r2SCAN+rVV10 gives a V atom (in C3H7O2V; bonded to 2 O, and to 2 O of the surface) of the adsorbed product of the step O-H* + O-VO(OiPr)2* → (O)2VO(OiPr)* + iPrOH (earlier: VO(OiPr)3 binds at O-H and loses OiPr as iPrOH) on amorphous SiO2 with a surface OH density of 4.1 nm⁻² (adsorbed at a surface density of 0.69 × 10¹⁴ per cm²) (remark: one small patch, and a learned potential made the glass; the surface is metastable, as it has a lower form; the product may have lower forms) a shortest V-O bond distance of 1.57 Å, a longest V–O bond of 1.75 Å, a distance from V to the nearest surface O atom of 1.77 Å, a longest V–O bond length to the surface of 1.82 Å and a vertical offset Δz from the highest non-H atom of the pre-adsorption surface of 0.6 Å.